DFT results

At the Boltzmann equation in PET-MAD, on a structure that the potential relaxed and DFT didn't level, PtCs2Sb2 (Cmcm, #63) (temperature: 200) shows a coherence fraction κ_C/κ_L at 200 K (MLIP, BTE) of 16 %, a 4ph share of the total scattering rate of heat-carrying phonons at 200 K (phonon BTE with an ML potential) of 25 % and a phonon mean free path at 50% cumulative lattice thermal conductivity at 200 K (BTE, machine-learning potential) of 6.9 nm.